First-principles data

hydroxylated α-cristobalite SiO2(101) (single silanols, 4.9 OH/nm²), reaction Ge-O-H* + SiMe3(NMe2) → Ge-O-SiMe3* + HNMe2 (next cycle's ligand exchange; following O-H* + GeCl4 → O-GeCl3* + HCl and then O-GeCl3* + H2O → O-GeCl2(OH)* + HCl and then O-GeCl2(OH)* + H2O → O-GeCl(OH)2* + HCl and then O-GeCl(OH)2* + H2O → O-Ge(OH)3* + HCl; the grafted Ge is bonded to one O of the surface), cell area 1.63 nm² | HSE06-D3(BJ)//r2SCAN+rVV10 with a ωB97M-V cluster correction (remark: not checked against measurements) | ΔE_ads of the pre-reaction complex (negative when bound) -0.99 eV | reaction energy from separated reactants to separated products -1.04 eV | energy of reaction with all products still adsorbed, relative to the isolated reactants -1.36 eV | desorption energy of the gas-phase product 0.32 eV
cubic Sc2O3 in Ia-3, Al on Sc's site, on the Sc site with 6 O neighbours at a mean 2.12 Å, net spin 1 μB at charge +1 and 0 μB at charge 0, in a metastable form at charge +1 | DD-r2SCAN (remark: such values missed their lab check) | ħω_eff, charge state q = +1, along the +1/0 configuration coordinate 43 meV | reorganisation energy λ for q = 0, starting at the q = +1 equilibrium geometry 1.54 eV | S (q = 0, from the q = +1 geometry) 28 | ħω_eff, charge state q = 0, along the +1/0 configuration coordinate 51 meV | emission FWHM at 0 K for electron capture in charge state +1 0.68 eV
a-InGaZnO (In:Ga:Zn = 1:1:4), In atom (bonded to 4 O; to 5 O without the defect; 2.14 Å from the defect) at an O vacancy (charge 0; the missing O was bonded to 1 In, 1 Ga and 2 Zn; nearest metals Ga at 1.6 Å, Zn at 1.7 Å, In at 2.1 Å, Zn at 2.6 Å and Ga at 3.3 Å) | r2SCAN (remark: not checked against measurements; a learned potential made the glass; with the core hole its sign may differ) | ΔE_B(In 1s, initial state) with respect to the pristine-film In average 0.70 eV | change in the atom's initial-state In 1s binding energy on introducing the defect 0.41 eV
a-InGaZnO (In:Ga:Zn = 1:3:2), In atom (neighbours O at 2.05, 2.09, 2.13, 2.15 and 2.15 Å; nearest metal Ga at 2.92 Å), undefected host, quenched structure no. 8 | LAK ΔSCF on r2SCAN geometries (remark: not checked against measurements; a learned potential made the glass) | E_B(In 3d) − ⟨E_B(In 3d, defect-free film)⟩ 0.14 eV
gaseous NbF2, name: niobium difluoride | binary-encounter-Bethe (BEB) theory on G0W0 levels//ωB97X-D3(BJ) (remark: not checked against measurements) | 70 eV total electron ionisation (EI) cross-section 7.44 Å² | 100 eV total electron ionisation (EI) cross-section 7.53 Å² | 200 eV total electron ionisation (EI) cross-section 6.44 Å² | 500 eV total electron ionisation (EI) cross-section 4.05 Å² | 1000 eV total electron ionisation (EI) cross-section 2.53 Å²
amorphous Ta2O5 with 4.7 OH groups/nm², Cl atom (bonded to Mo; accepting an H bond from O; Cl-Mo 2.42 Å) of intact adsorbed MoO2Cl2, surface coverage 0.79 nm⁻² | r2SCAN ΔSCF on r2SCAN+rVV10 geometries (remark: its lab check passed, but had no case like this; one small patch, and a learned potential made the glass; the surface is metastable, as it has a lower form) | Cl 2p3/2 core ionization energy (relative to the vacuum level of the surface with no adsorbate, calibrated using one experimental peak) 202.82 eV
surface-hydroxylated m-HfO2(001) (7.6 OH_br/nm²), C atom (in C8H25N4Sn; bonded to 3 H and N; one of 8 alike) of reacted Sn(NMe2)4 (turned into C8H25N4Sn (with H from the slab, on Hf and O)), surface coverage 0.95 nm⁻² | r2SCAN on r2SCAN+rVV10 geometries (remark: other products may be lower) | net Bader charge of the carbon atom in the ground state 0.40 e | q_Bader(C) with the core hole (hole charge included) -0.73 e | Bader electrons gained by the adsorbate upon core-hole creation (overestimates the charge transfer) 0.15 | difference between the highest and lowest initial-state C 1s shifts of like atoms 1.02 eV
elementary step H2O* → OH* + H* on F-covered Ru(0001) with 11.8 preadsorbed F atoms per nm², supercell area of 1.02 nm² | optB88-vdW//rev-vdW-DF2 (remark: the same calculation in rev-vdW-DF2 missed its lab check on clean surfaces' barriers; the barrier may be too high, as the path starts above the reactants' lowest state) | intrinsic activation energy of the surface step, from the adsorbed reactant 2.40 eV | reverse barrier referenced to the products adsorbed separately 0.75 eV | transition-state energy referenced to the vapour-phase reactant 0.93 eV | transition-state energy relative to that on the clean surface, both referenced to the gas phase 0.70 eV